Within r2SCAN with half a core hole, an O atom (neighbours Ga at 1.84 Å (which has 4 O), Ga at 1.92 Å (5 O), Ga at 1.98 Å (6 O)) in amorphous InGaO_x (In/Ga = 1/2) (melt-quench model no. 4, without defects, 1 eV smearing, energy calibration from the experimental ZnO peak position) (remark: not checked against measurements; a learned potential made the glass) is found to have a peak absorption cross section at the oxygen K edge (1st peak out of 3) of 1.18 Mb, an O K-edge absorption cross section at the 2nd of 3 peaks of 0.90 Mb and an O K-edge absorption cross section at the 3rd of 3 peaks of 0.56 Mb.
An O atom (of a hydroxyl; neighbours In at 2.22 Å (which has 5 O), In at 2.26 Å (5 O), In at 2.27 Å (6 O); H at 1.002 Å; 1.0 Å from the defect) at interstitial H (charge +1; as a hydroxyl; nearest metals In at 2.5 Å, In at 2.6 Å, In at 2.7 Å, In at 2.8 Å and Zn at 2.9 Å) in amorphous InZnO_x (In/Zn = 5/1) (1 eV broadening applied, energy calibrant: measured ZnO peak) was studied in LAK with a full core hole on r2SCAN geometries (remark: not checked against measurements; a learned potential made the glass), where its peak absorption cross section at the oxygen K edge (1st peak out of 4) equals 0.68 Mb, its O K-edge absorption cross section at the 2nd of 4 peaks equals 1.17 Mb, its O K-edge absorption cross section at the 3rd of 4 peaks equals 0.77 Mb and its peak absorption cross section σ_peak at the oxygen K edge (4th peak out of 4) equals 0.34 Mb.
Within r2SCAN with a full core hole, an O atom (neighbours Ga at 1.85 Å (which has 4 O), Zn at 2.02 Å (4 O), Zn at 2.07 Å (4 O), Zn at 2.15 Å (5 O)) in amorphous GaZnO_x (Ga/Zn = 1/2) (melt-quench model no. 3, without defects, 1 eV smearing, energy calibration from the experimental ZnO peak position) (remark: not checked against measurements; a learned potential made the glass) is found to have a peak absorption cross section at the oxygen K edge (1st peak out of 3) of 1.33 Mb, an O K-edge absorption cross section at the 2nd of 3 peaks of 0.47 Mb and an O K-edge absorption cross section at the 3rd of 3 peaks of 0.42 Mb.
Within LAK with a full core hole on r2SCAN geometries, an O atom (neighbours Zn at 1.90 Å (which has 4 O), Zn at 1.98 Å (4 O), Zn at 2.00 Å (4 O), Ga at 2.11 Å (5 O)) in non-crystalline In–Ga–Zn oxide with [In]:[Ga]:[Zn] = 2:1:3 (melt-quench model no. 3, without defects, 1 eV smearing, energy calibration from the experimental ZnO peak position) (remark: not checked against measurements; a learned potential made the glass) is found to have a peak absorption cross section at the oxygen K edge (1st peak out of 3) of 0.88 Mb, an O K-edge absorption cross section at the 2nd of 3 peaks of 0.85 Mb and an O K-edge absorption cross section at the 3rd of 3 peaks of 0.45 Mb.
Within r2SCAN with half a core hole, an O atom (neighbours Ga at 1.78 Å (which has 4 O), Zn at 1.95 Å (5 O), Zn at 1.97 Å (4 O); 3.54 Å from the defect) at an O vacancy (charge 0; the missing O was bonded to 3 Ga and 1 Zn; nearest metals Ga at 1.6 Å, Ga at 1.8 Å, Ga at 2.1 Å, Zn at 2.7 Å and Ga at 3.5 Å) in amorphous GaZnO_x (Ga/Zn = 5/1) (1 eV broadening applied, energy calibrant: measured ZnO peak) (remark: not checked against measurements; a learned potential made the glass) is found to have a peak absorption cross section at the oxygen K edge (1st peak out of 2) of 0.93 Mb and an O K-edge absorption cross section at the 2nd of 2 peaks of 1.04 Mb.
Within LAK with a full core hole on r2SCAN geometries, an O atom (of a hydroxyl; neighbours Zn at 2.01 Å (which has 4 O), Zn at 2.09 Å (4 O), Zn at 2.18 Å (4 O); H at 0.969 Å; 0.97 Å from the defect) at interstitial H (charge +1; as a hydroxyl; nearest metals Zn at 2.6 Å, Zn at 2.7 Å, Zn at 2.8 Å, Zn at 3.0 Å and Zn at 3.0 Å) in amorphous Ga-Zn oxide (Ga:Zn = 1:5) (1 eV broadening, energy scale calibrated to ZnO's measured peak) (remark: not checked against measurements; a learned potential made the glass; includes a lasting rearrangement of the glass) is found to have a peak absorption cross section at the oxygen K edge (1st peak out of 2) of 1.37 Mb and an O K-edge absorption cross section at the 2nd of 2 peaks of 0.43 Mb.
Within r2SCAN with a full core hole, an O atom (neighbours Ga at 1.81 Å (which has 5 O), Ga at 1.89 Å (5 O), Ga at 1.95 Å (5 O)) in non-crystalline In–Ga–Zn oxide with [In]:[Ga]:[Zn] = 1:4:1 (melt-quench model no. 8, without defects, 1 eV smearing, energy calibration from the experimental ZnO peak position) (remark: not checked against measurements; a learned potential made the glass) is found to have a peak absorption cross section at the oxygen K edge (1st peak out of 4) of 0.88 Mb, an O K-edge absorption cross section at the 2nd of 4 peaks of 1.03 Mb, an O K-edge absorption cross section at the 3rd of 4 peaks of 0.80 Mb and a peak absorption cross section σ_peak at the oxygen K edge (4th peak out of 4) of 0.43 Mb.
The mean spectrum of 8 random O atoms in a-InGaZnO4 at a low density of 5.53 g/cm³ (melt-quench model no. 6, without defects, 1 eV smearing, energy calibration from the experimental ZnO peak position) was studied in r2SCAN with half a core hole (remark: not checked against measurements; a learned potential made the glass), where its O K-edge XANES peak cross-section (only peak) equals 1.02 Mb.
An O atom (neighbours Ga at 1.91 Å (which has 5 O), In at 2.08 Å (5 O), In at 2.13 Å (5 O)) in amorphous InGaO_x (In/Ga = 1/1) (melt-quench model no. 5, without defects, 1 eV smearing, energy calibration from the experimental ZnO peak position) was studied in r2SCAN with a full core hole (remark: not checked against measurements; a learned potential made the glass), where its peak absorption cross section at the oxygen K edge (1st peak out of 3) equals 0.78 Mb, its O K-edge absorption cross section at the 2nd of 3 peaks equals 0.88 Mb and its O K-edge absorption cross section at the 3rd of 3 peaks equals 0.70 Mb.
Within r2SCAN with a full core hole, an O atom (neighbours In at 2.09 Å (which has 4 O), In at 2.17 Å (6 O), In at 2.24 Å (6 O), In at 2.31 Å (6 O)) in amorphous InZnO_x (In/Zn = 2/1) (melt-quench model no. 1, without defects, 1 eV smearing, energy calibration from the experimental ZnO peak position) (remark: not checked against measurements; a learned potential made the glass) is found to have a peak absorption cross section at the oxygen K edge (1st peak out of 2) of 0.96 Mb and an O K-edge absorption cross section at the 2nd of 2 peaks of 0.90 Mb.
Within LAK with a full core hole on r2SCAN geometries, an O atom (neighbours In at 2.15 Å (which has 5 O), In at 2.17 Å (5 O), In at 2.27 Å (6 O), In at 2.38 Å (6 O); 2.65 Å from the defect) at an O vacancy (charge +2; the missing O was bonded to 4 In; nearest metals In at 2.2 Å, In at 2.4 Å, In at 2.5 Å, In at 2.8 Å and Zn at 3.3 Å) in non-crystalline In–Ga–Zn oxide with [In]:[Ga]:[Zn] = 3:1:1 (1 eV broadening applied, energy calibrant: measured ZnO peak) (remark: not checked against measurements; a learned potential made the glass; includes a lasting rearrangement of the glass) is found to have a peak absorption cross section at the oxygen K edge (1st peak out of 3) of 1.10 Mb, an O K-edge absorption cross section at the 2nd of 3 peaks of 0.63 Mb and an O K-edge absorption cross section at the 3rd of 3 peaks of 0.63 Mb.
Within r2SCAN with half a core hole, an O atom (of a hydroxyl; neighbours Ga at 2.19 Å (which has 6 O), In at 2.25 Å (5 O), In at 2.31 Å (6 O); H at 0.971 Å; 0.97 Å from the defect) at interstitial H (charge +1; as a hydroxyl; nearest metals Ga at 2.5 Å, In at 2.6 Å, Ga at 2.6 Å, In at 2.6 Å and Ga at 2.7 Å) in amorphous InGaO_x (In/Ga = 1/5) (1 eV broadening applied, energy calibrant: measured ZnO peak) (remark: not checked against measurements; a learned potential made the glass) is found to have a peak absorption cross section at the oxygen K edge (1st peak out of 4) of 1.19 Mb, an O K-edge absorption cross section at the 2nd of 4 peaks of 1.22 Mb, an O K-edge absorption cross section at the 3rd of 4 peaks of 0.85 Mb and a peak absorption cross section σ_peak at the oxygen K edge (4th peak out of 4) of 0.43 Mb.
An O atom (neighbours Ga at 1.84 Å (which has 4 O), Ga at 1.90 Å (5 O), In at 2.11 Å (5 O); 2.9 Å from the defect) at an O vacancy (charge +2; the missing O was bonded to 2 Ga and 1 Zn; nearest metals Ga at 1.9 Å, Zn at 2.6 Å, Ga at 2.6 Å, Ga at 3.3 Å and Zn at 3.4 Å) in non-crystalline In–Ga–Zn oxide with [In]:[Ga]:[Zn] = 1:3:2 (1 eV broadening applied, energy calibrant: measured ZnO peak) was studied in r2SCAN with half a core hole (remark: not checked against measurements; a learned potential made the glass), where its peak absorption cross section at the oxygen K edge (1st peak out of 5) equals 0.84 Mb, its O K-edge absorption cross section at the 2nd of 5 peaks equals 1.27 Mb, its O K-edge absorption cross section at the 3rd of 5 peaks equals 0.71 Mb, its peak absorption cross section σ_peak at the oxygen K edge (4th peak out of 5) equals 0.58 Mb and its peak absorption cross section σ_peak at the oxygen K edge (5th peak out of 5) equals 0.51 Mb.
Within LAK with a full core hole on r2SCAN geometries, an O atom (of a hydroxyl; neighbours Zn at 2.10 Å (which has 4 O), In at 2.16 Å (6 O), In at 2.25 Å (6 O); H at 0.989 Å; 0.99 Å from the defect) at interstitial H (charge +1; as a hydroxyl; nearest metals Zn at 2.4 Å, Zn at 2.5 Å, Ga at 2.6 Å, In at 2.7 Å and In at 2.8 Å) in non-crystalline In–Ga–Zn oxide with [In]:[Ga]:[Zn] = 4:2:3 (1 eV broadening applied, energy calibrant: measured ZnO peak) (remark: not checked against measurements; a learned potential made the glass) is found to have an O K-edge XANES peak cross-section (only peak) of 1.20 Mb.
An O atom (neighbours In at 2.09 Å (which has 4 O), In at 2.17 Å (6 O), In at 2.19 Å (5 O), In at 2.27 Å (6 O)) in non-crystalline In–Ga–Zn oxide with [In]:[Ga]:[Zn] = 4:1:1 (melt-quench model no. 7, without defects, 1 eV smearing, energy calibration from the experimental ZnO peak position) was studied in LAK with a full core hole on r2SCAN geometries (remark: not checked against measurements; a learned potential made the glass), where its peak absorption cross section at the oxygen K edge (1st peak out of 3) equals 0.97 Mb, its O K-edge absorption cross section at the 2nd of 3 peaks equals 0.72 Mb and its O K-edge absorption cross section at the 3rd of 3 peaks equals 0.70 Mb.
An O atom (neighbours Ga at 1.89 Å (which has 4 O), Zn at 2.02 Å (4 O), In at 2.27 Å (6 O), In at 2.35 Å (6 O)) in non-crystalline In–Ga–Zn oxide with [In]:[Ga]:[Zn] = 2:1:1 (melt-quench model no. 6, without defects, 1 eV smearing, energy calibration from the experimental ZnO peak position) was studied in r2SCAN with a full core hole (remark: not checked against measurements; a learned potential made the glass), where its peak absorption cross section at the oxygen K edge (1st peak out of 2) equals 0.96 Mb and its O K-edge absorption cross section at the 2nd of 2 peaks equals 0.90 Mb.
Within r2SCAN with half a core hole, an O atom (neighbours Zn at 1.91 Å (which has 4 O), Zn at 1.97 Å (5 O), Zn at 2.05 Å (5 O), In at 2.06 Å (5 O)) in amorphous In-Ga-Zn oxide (In:Ga:Zn = 5:1:6) (defect-free, quenched sample 5, 1 eV broadening, energy scale calibrated to ZnO's measured peak) (remark: not checked against measurements; a learned potential made the glass) is found to have an O K-edge XANES peak cross-section (only peak) of 1.24 Mb.
Within LAK with a full core hole on r2SCAN geometries, an O atom (neighbours Ga at 1.98 Å (which has 5 O), In at 2.08 Å (5 O), In at 2.16 Å (6 O)) in amorphous In-Ga oxide (In:Ga = 2:1) (defect-free, quenched sample 4, 1 eV broadening, energy scale calibrated to ZnO's measured peak) (remark: not checked against measurements; a learned potential made the glass) is found to have a peak absorption cross section at the oxygen K edge (1st peak out of 2) of 0.99 Mb and an O K-edge absorption cross section at the 2nd of 2 peaks of 0.86 Mb.
Within r2SCAN with a full core hole, an O atom (neighbours Ga at 1.90 Å (which has 4 O), Ga at 1.94 Å (4 O), Ga at 1.98 Å (5 O); 1.47 Å from the defect) at an O vacancy (charge +2; the missing O was bonded to 4 Ga; nearest metals Ga at 2.1 Å, Ga at 2.1 Å, Ga at 2.3 Å, Ga at 2.4 Å and Ga at 3.1 Å) in Ga2O3 in the amorphous phase (1 eV broadening applied, energy calibrant: measured ZnO peak) (remark: not checked against measurements; a learned potential made the glass) is found to have a peak absorption cross section at the oxygen K edge (1st peak out of 3) of 1.53 Mb, an O K-edge absorption cross section at the 2nd of 3 peaks of 0.73 Mb and an O K-edge absorption cross section at the 3rd of 3 peaks of 0.64 Mb.
Within r2SCAN with a full core hole, an O atom (neighbours Ga at 1.83 Å (which has 4 O), Ga at 1.92 Å (5 O), Zn at 1.93 Å (5 O)) in amorphous GaZnO_x (Ga/Zn = 1/1) (melt-quench model no. 1, without defects, 1 eV smearing, energy calibration from the experimental ZnO peak position) (remark: not checked against measurements; a learned potential made the glass) is found to have a peak absorption cross section at the oxygen K edge (1st peak out of 3) of 1.14 Mb, an O K-edge absorption cross section at the 2nd of 3 peaks of 0.66 Mb and an O K-edge absorption cross section at the 3rd of 3 peaks of 0.47 Mb.
Within LAK with a full core hole on r2SCAN geometries, an O atom (neighbours Ga at 1.93 Å (which has 4 O), Zn at 1.97 Å (4 O), Ga at 2.00 Å (4 O), In at 2.21 Å (5 O); 2.47 Å from the defect) at an O vacancy (charge +2; the missing O was bonded to 2 In, 1 Ga and 1 Zn; nearest metals Ga at 2.0 Å, In at 2.1 Å, Zn at 2.2 Å, In at 2.2 Å and In at 3.4 Å) in amorphous In-Ga-Zn oxide (In:Ga:Zn = 3:2:1) (1 eV broadening, energy scale calibrated to ZnO's measured peak) (remark: not checked against measurements; a learned potential made the glass) is found to have an O K-edge XANES peak cross-section (only peak) of 1.49 Mb.
Within LAK with a full core hole on r2SCAN geometries, an O atom (neighbours Zn at 1.96 Å (which has 4 O), Zn at 2.01 Å (4 O), Zn at 2.03 Å (4 O), In at 2.14 Å (5 O)) in amorphous InZnO_x (In/Zn = 1/3) (melt-quench model no. 7, without defects, 1 eV smearing, energy calibration from the experimental ZnO peak position) (remark: not checked against measurements; a learned potential made the glass) is found to have a peak absorption cross section at the oxygen K edge (1st peak out of 3) of 1.20 Mb, an O K-edge absorption cross section at the 2nd of 3 peaks of 0.90 Mb and an O K-edge absorption cross section at the 3rd of 3 peaks of 0.46 Mb.
Within r2SCAN with half a core hole, an O atom (neighbours Ga at 1.80 Å (which has 4 O), Zn at 1.88 Å (4 O), Ga at 2.02 Å (5 O)) in amorphous GaZnO_x (Ga/Zn = 2/1) (melt-quench model no. 1, without defects, 1 eV smearing, energy calibration from the experimental ZnO peak position) (remark: not checked against measurements; a learned potential made the glass) is found to have a peak absorption cross section at the oxygen K edge (1st peak out of 3) of 1.16 Mb, an O K-edge absorption cross section at the 2nd of 3 peaks of 0.79 Mb and an O K-edge absorption cross section at the 3rd of 3 peaks of 0.63 Mb.
Within r2SCAN with half a core hole, an O atom (neighbours Zn at 1.93 Å (which has 5 O), In at 2.13 Å (5 O), In at 2.23 Å (6 O), In at 2.61 Å (6 O)) in amorphous In-Ga-Zn oxide (In:Ga:Zn = 2:2:1) (defect-free, quenched sample 8, 1 eV broadening, energy scale calibrated to ZnO's measured peak) (remark: not checked against measurements; a learned potential made the glass) is found to have a peak absorption cross section at the oxygen K edge (1st peak out of 6) of 0.89 Mb, an O K-edge absorption cross section at the 2nd of 6 peaks of 0.81 Mb, an O K-edge absorption cross section at the 3rd of 6 peaks of 0.82 Mb, a peak absorption cross section σ_peak at the oxygen K edge (4th peak out of 6) of 0.83 Mb, a peak absorption cross section σ_peak at the oxygen K edge (5th peak out of 6) of 0.61 Mb and a peak absorption cross section σ_peak at the oxygen K edge (6th peak out of 6) of 0.46 Mb.